Simulation summary

Formula	Space group	Case	Functional	Remark	Result
shorted SrRuO3(001)/BaTiO3(001)/SrRuO3(001) MFM stack (tetragonal P4mm ferroelectric, RuO2 electrode termination)	-	17 cation planes thick, ending in BaO, cubic perovskite SrRuO3 strained to fit the film, abrupt single-domain model, with Pb in place of all the outermost cations at its top interface	r2SCAN+rVV10	not checked against measurements; sensitive to spin; a band edge is near the Fermi level in r2SCAN+rVV10, so carriers may spill into the film; such voltages were far off in lab checks, mostly with the wrong sign	built-in voltage V_bi (top minus bottom electron barrier, D = 0) -0.07 V
gaseous SiMeCl2	-	name: dichloro(methyl)silicon	CCSD(T)//ωB97X-D3(BJ)	not checked against measurements	ionization energy without geometry relaxation 8.47 eV; adiabatic ionization energy (AIE) 7.26 eV; electron affinity (vertical) 1.33 eV; first VDE of the corresponding monoanion 3.00 eV
first transition state in the aqueous cleavage of the Si-N bond of Si(OH)3-NHSiH3 (a cluster model of silicon nitride) by acetic acid	-	3 further explicit waters, etchant at 1 mol/L, associative path; at this point: Si-O forms	ωB97M-V/SMD//B3LYP-D4	-	bond order (Wiberg) of the Si–N linkage to the departing fragment 0.57; intrinsic atomic orbital partial charge on the central silicon atom 1.89 e; IAO charge q(N) of the leaving atom -0.96 e; forming-bond Si–O Wiberg index 0.06
CHC(O)CHCCHC(a) → CCHCCHCO(a) + CH(a) on the ruthenium (0001) surface	-	-	harmonic transition-state theory on optB88-vdW//rev-vdW-DF2	the same calculation in rev-vdW-DF2 missed its lab check on barriers	log10 of the forward rate constant in s⁻¹ at 200 °C 10.9; log10 of the forward rate constant in s⁻¹ at 300 °C 11.4; log10 of the forward rate constant in s⁻¹ at 400 °C 11.8; log10 of the reverse reaction rate per site in s⁻¹ at unit coverages and 300 °C 3.7
amorphous phase of In-Ga-Zn-O with 5:1:3 cation stoichiometry	-	Zn atom (bonded to 5 O; 3.88 Å from the defect) at interstitial H (charge +1; as a hydroxyl; nearest metals Zn at 2.3 Å, Zn at 2.6 Å, In at 2.6 Å, In at 2.6 Å and Ga at 2.8 Å)	r²SCAN	not checked against measurements; a learned potential made the glass; without the cell's charged background, about 0.2 eV higher per unit of positive charge; with the core hole its sign may differ	initial-state contribution to the Zn 1s binding energy shift from the average over Zn atoms in the defect-free film -0.05 eV; initial-state Zn 1s core-level binding energy shift relative to the same atom in the defect-free structure 0.06 eV
cubic InP	F-43m	hydrogen interstitial defect (H_i), net charge +1 e	HSE	rough, as an atom is too loosely held to be harmonic	bond-stretching force constant k between H and its nearest P neighbor 19.3 eV/Å²; bond-stretching force constant k between H and its nearest In neighbor 0.6 eV/Å²; bond-stretching force constant between hydrogen and each of its 2nd to 4th closest indium atoms 0.0 eV/Å²
substitutional chlorine impurity (Cl_O) in an amorphous oxide of In and Ga in the atomic ratio 1:1	-	O site originally coordinated by Ga (1.83 Å) and two In (2.09 and 2.10 Å)	DD-PBE0	a learned potential made the glass; not checked against measurements; one site in one model	reaction energy for filling the oxygen vacancy with ½Cl2 (charge state 0 → +1, Fermi level at the CBM, negative if favorable) -1.42 eV; reaction energy for filling the oxygen vacancy with ½Cl2 (charge state +2 → +1, Fermi level at the CBM, negative if favorable) -1.58 eV
the gas-phase dissociative ionization e⁻ + Si(vinyl)Cl2 → SiCl2 + C2H3⁺ + 2 e⁻	-	-	r2SCAN-D4//ωB97X-D3(BJ)	not checked against measurements	thermochemical threshold at 0 K 11.23 eV
amorphous phase of In-Ga-Zn-O with 2:2:1 cation stoichiometry	-	O atom (bonded to 2 In and 1 Ga; 2.60 Å from the defect) at interstitial H (charge -1; as H on metal; nearest metals In at 1.9 Å, In at 2.0 Å, Zn at 2.5 Å, Ga at 2.7 Å and Zn at 3.1 Å)	HSE06 on r2SCAN geometries	such values missed their lab check; a learned potential made the glass; usually not the lowest form at this charge; includes a lasting rearrangement of the glass	nuclear quadrupole coupling constant C_Q of ¹⁷O 5.16 MHz
layered hexagonal (held flat) Ga0.75Sc0.25N with Al on 25% of the cation sites	-	stress-free, one quasi-random Ga24Sc12Al12N48 cell	r²SCAN	not checked against measurements	energy relative to the wurtzite phase 234.1 meV per formula unit
nitrogen–thallium neutral-atom pair in isolation	-	lowest-energy state found, ratio of the interatomic potential to the unscreened nuclear repulsion	scalar-relativistic r2SCAN	not checked against measurements; lacks spin-orbit coupling, which matters here	ratio of the interatomic potential to the unscreened nuclear Coulomb repulsion at 0.8 Å 0.0169; ratio of the interatomic potential to the unscreened nuclear Coulomb repulsion at 0.9 Å 0.0116; ratio of the interatomic potential to the unscreened nuclear Coulomb repulsion at 1 Å 0.00792; ratio of the interatomic potential to the unscreened nuclear Coulomb repulsion at 1.1 Å 0.00534; ratio of the interatomic potential to the unscreened nuclear Coulomb repulsion at 1.2 Å 0.00351; ratio of the interatomic potential to the unscreened nuclear Coulomb repulsion at 1.3 Å 0.00223
W_4 cluster on monolayer MoTe2	-	-	r2SCAN+rVV10	this method missed its lab check; reactions weren't searched for, so a lower one may exist	energy of the surface-bond-breaking configuration relative to the lowest-energy intact configuration -4.50 eV